{"compound": "shandite Tl2Rh3S2", "method": "DFT (r2SCAN)", "ΔHf [eV per atom]": -0.40}
{"compound": "monoclinic Al4SiO8", "space_group": "C2/m", "experiment": "Al4SiO8 (mullite, Pbam): band gap 7.7 eV (single crystal, 2:1-mullite)", "method": "hybrid DFT (HSE06)", "calculated minimum direct band gap [eV]": 6.69}
{"compound": "tetragonal Nb2B", "space_group": "I4/m", "method": "DFT (r2SCAN)", "magnetic moment [μB per atom]": 0.00}
{"compound": "orthorhombic Pd3BaSb", "space_group": "Imma", "method": "DFT (r2SCAN)", "bulk modulus K [GPa]": 72}